Calculated properties

r2SCAN meta-GGA predicts that FeBe4Ge (F-43m) has a bulk modulus B_0 of 161 GPa.
r2SCAN, Reuss's bound at 300 K gives CaGa₂N₂ (R3̄m, rhombohedral) a bulk modulus in the Reuss approximation at room temperature from the r2SCAN meta-GGA of 129.3 GPa.
r2SCAN meta-GGA gives Li₄Ag₃Se (Cmcm, orthorhombic) a net magnetic moment μ of 0.00 μB per atom.
r2SCAN meta-GGA gives the (100) surface of CuAsSe (Pnma) a γ_surf of 0.38 J m⁻².
r2SCANh predicts that KBiNb₄O₄F₁₆ (Pnn2, orthorhombic) has a calculated E_g^SOC of 4.97 eV, a volumetric mass density of 3.76 g/cm^3 and an energy relative to competing phases of 31 meV atom⁻¹.
r2SCAN meta-GGA predicts that TaNiB (Pnma, orthorhombic) has a bulk modulus B_0 of 291 GPa.
Boltzmann equation in r2SCAN, with Be's mass set to 65.4 gives Zn₃BeS₄ (P4̄3m, cubic) (temperature: 300, mass of: Be, mass: 65.4) a directionally averaged κ_L at room temperature from the r2SCAN phonon BTE with one element's mass altered of 25.11 W/(m K), a phonon thermal conductivity κ_ph in the highest-κ direction at room temperature, from the Boltzmann equation with r2SCAN and a modified mass for one element of 25.11 W/(m K), a lattice thermal conductivity along the least conductive direction at room temperature (BTE, r2SCAN, one element's atomic mass modified) of 25.11 W/(m K), a κ_L,max/κ_L,min at room temperature (r²SCAN, BTE, mass of one element modified) of 1.00, a κ_lat (avg., isotopically pure, 300 K, r2SCAN-BTE, mass of one element modified) of 26.30 W/(m K) and an average frequency-normalised phonon broadening at room temperature from Boltzmann transport in r2SCAN with a modified mass for one element of 1.49 %.
r2SCAN meta-GGA predicts that Re₂Fe₃Si₈ (I4₁/a, tetragonal) has a volumetric mass density of 7.71 g/cm^3, an energy relative to competing phases of 86 meV atom⁻¹ and a cohesive energy per atom of 5.36 eV/atom.